Q: What does TPSS give for orthorhombic RuRh3Al4 in Pmmm?
A: The cell volume per atom is 13.3 Å^3/atom.

Q: What does DFT-HSE06 give for rhombohedral CdIn4Sb4Se in R3m?
A: The theoretical minimum direct band gap is 0.268 eV.